First-principles data

formula & symmetry & case & method & remark & result \\
\hline
KZnP & - & (11-20) film, about 8 Å thick & N12-SX & - & E_vac − E_VBM 4.1 eV \\
triclinic Ag₃SbF₁₂ & P1̄, No. 2 & neutral F monovacancy (site 1 of 6), supercell of 32 atoms & PBEsol & - & theoretical maximum gap around the Fermi energy 0.754 eV; theoretical HOMO-LUMO energy gap ΔE_HL 0.000 eV \\
TaSi2C3 & Cm & neutral C-on-Si antisite (site 4 of 4), 36-atom cell & r2SCAN+SOC & - & mean density of states in a window of roughly ±0.4 eV centred on E_F 0.222 states/eV per atom \\
monoclinic V₄Mo₅ & C2/m, No. 12 & - & r2SCAN & - & theoretical band gap 0.0 eV \\
trigonal AlNbCN & P3m1, No. 156 & C-site Cl, 1 of 9 replaced & HSE06 & - & mean density of states in a window of roughly ±0.4 eV centred on E_F 0.211 states/eV per atom \\
HfTaC2 & R-3m & Ti substituting for Hf, 1 in 7 & r2SCAN & - & lattice parameter a 3.195 Å; c lattice constant 15.73 Å; ⟨d_NN⟩ (dopant site, 6-fold coordination) 2.254 Å; volume change per atom -1.117 % \\
Ti4CoIr3Ge4 & Pm & - & PBEsol & - & enthalpy of formation -0.7 eV atom⁻¹ \\
tetragonal Ti₂VC₃ & I4/mmm, No. 139 & C-site N (next to 5 Ti and 1 V), dopant: N, 16.7% & r2SCAN & - & mean density of states in a window of roughly ±0.4 eV centred on E_F 0.389 states/eV per atom \\
trigonal ZrTiN₂ & P3m1, No. 156 & - & r2SCAN & - & lattice parameter a 3.131 Å; c lattice constant 15.28 Å \\
monoclinic Sr₄BiBr₅ & C2/m, No. 12 & neutral Br monovacancy (site 3 of 3), supercell of 30 atoms & HSE06 & - & theoretical maximum gap around the Fermi energy 0.730 eV; theoretical HOMO-LUMO energy gap ΔE_HL 0.730 eV; total magnetic moment per cell 1 μB; largest single-site spin moment (m_max) 0.056 μB \\
cubic Cu₆SnO₈ & Fm3̄m, No. 225 & neutral Cu monovacancy, supercell of 30 atoms & r2SCAN & - & mean radial displacement of the defect's first coordination shell (positive outward) 0.190 Å; largest host-atom relaxation distance 0.192 Å \\
monoclinic CaSn₂Bi₂ & P2₁/m, No. 11 & - & PBEsol & - & cell volume per atom 29 Å³/atom \\
orthorhombic La₂Ir₅Ni₅ & Pmmm, No. 47 & - & SevenNet-l3i5 (machine-learned potential) & - & enthalpy of formation -0.4 eV atom⁻¹ \\
monoclinic Y₆CSe₅ & C2/m, No. 12 & neutral Se self-interstitial, supercell of 36 atoms & PBEsol & - & mean density of states in a window of roughly ±0.4 eV centred on E_F 0.355 states/eV per atom \\
rhombohedral SnGe₄Si₉ & R3m, No. 160 & - & PBEsol & - & mean density of states in a window of roughly ±0.4 eV centred on E_F 0.100 states/eV per atom \\
rhombohedral Cd₂In₂O₅ & R3m, No. 160 & - & r2SCAN & - & cell volume per atom 15 Å³/atom \\
monoclinic In₂Ga₂BAs₅ & Cm, No. 8 & As-site Ge (site 2 of 5), 1 of 15 replaced & r2SCAN & - & lattice parameter a 13.31 Å; unit-cell parameter b 3.944 Å; c lattice constant 9.879 Å; mean nearest-neighbor distance d_NN of the dopant site 2.082 Å; volume change per atom -0.068 % \\
ScPdGa & P-6m2 & neutral Sc-on-Ga antisite, 36-atom cell, from the pure elements & r2SCAN & doubtful & E_f 1.1 eV \\
Y3CuO & Cmcm & - & r2SCAN & - & mean density of states in a window of roughly ±0.4 eV centred on E_F 0.744 states/eV per atom \\
GaSb-I & - & Ga-site Mn, 1 of 16 replaced & r2SCAN & doubtful & total magnetic moment per cell 4 μB \\
rhombohedral Rh₃Ga₂Al₂ & R3̄m, No. 166 & Al-site Pb, 1 of 8 replaced & r2SCAN-L & doubtful: it includes the strain energy of another functional's geometry & substitution energy 2.6 eV \\
Sr3TiRuO7 & I4mm & neutral O vacancy (next to 2 Ru), 48-atom cell & HSEsol & - & total magnetic moment per cell 8 μB; largest single-site spin moment (m_max) 1.640 μB \\
Pt2Au13 & P-1 & neutral O interstitial, 30-atom cell & HSE06 & - & mean density of states in a window of roughly ±0.4 eV centred on E_F 0.255 states/eV per atom \\
Sc5Co & C2/m & (100) surface, 10.1 Å film & HSE06 & doubtful: it includes the strain energy of another functional's geometry & γ_surf 1.2 J/m2 \\
tetragonal Fe₁₂CoNiPt₂ & I4/mmm, No. 139 & - & PBEsol & - & net magnetic moment μ 2.2 μB/atom \\
CaCu₂Al & - & (112̄0) surface slab, about 10 Å thick, with tin in place of the outermost aluminum & SCAN+rVV10 & - & vacuum work function 4.1 eV \\
HfZr3Nb & P-1 & - & optB88-vdW & doubtful: it includes the strain energy of another functional's geometry & enthalpy of formation 0.0 eV atom⁻¹ \\
orthorhombic PtPd₅GeSi₂ & Amm2, No. 38 & - & PBEsol & - & frequency of the lowest Γ-point optical mode (negative values denote imaginary frequencies) 45.43 1/cm \\
hexagonal InAl₂C & P6₃/mmc, No. 194 & - & r2SCAN & - & mean density of states in a window of roughly ±0.2 eV centred on E_F 0.131 states/eV per atom; G_H 64.11 GPa; Young's modulus (Voigt–Reuss–Hill average) 160.7 GPa; elastic stiffness c11 264.0 GPa; elastic stiffness c12 73.13 GPa; elastic stiffness c13 16.55 GPa \\
YBiMo2N6 & C2/c & - & LDA & - & hole effective mass (harmonic mean over directions) 0.882 m₀ \\
tetragonal Sr₂Pd₃AuGa₄ & P4̄m2, No. 115 & Ga-site Al (site 1 of 3), 1 of 16 replaced & r2SCAN & - & lattice parameter a 4.476 Å; c lattice constant 10.15 Å; ⟨d_NN⟩ (dopant site, 4-fold coordination) 2.557 Å; volume change per atom -0.006 % \\
K3InBr4 & I4/mmm & (100) surface, 9.8 Å film & HSE06 & - & theoretical lowest direct band-gap energy E_dir 3.481 eV \\